Q: What does DFT (r2SCAN) give for an O atom (bonded to 3 In; to 3 In and 1 Ga without the defect; 3.32 Å from the defect) at an O vacancy holding one H (charge -1; as H on metal; the missing O was bonded to 3 In and 1 Ga; nearest metals Ga at 1.6 Å, In at 2.2 Å, In at 2.4 Å, In at 2.5 Å and Ga at 3.4 Å) in amorphous indium gallium zinc oxide with an atomic ratio of In:Ga:Zn = 2:1:2 (remark: such values missed their lab check; a learned potential made the glass; it may ionize in a larger cell; metals trap two of the electrons, and in HSE06 such forms are almost never as stable as charge +1; includes a lasting rearrangement of the glass)?
A: The quadrupole coupling C_Q of ¹⁷O is 5.03 MHz and the field-gradient asymmetry η is 0.13.

Task: estimate the HSE06 on r2SCAN geometries result for an O atom (bonded to 3 In and 1 Zn; 2.79 Å from the defect) at an O vacancy (charge +2; the missing O was bonded to 4 In; nearest metals In at 2.3 Å, In at 2.4 Å, In at 2.5 Å, In at 2.6 Å and In at 3.6 Å) in amorphous In-Ga-Zn oxide (In:Ga:Zn = 3:1:1) (remark: such values missed their lab check; a learned potential made the glass; the sign means little, as η is near 1).
Answer: quadrupole coupling C_Q of ¹⁷O -2.67 MHz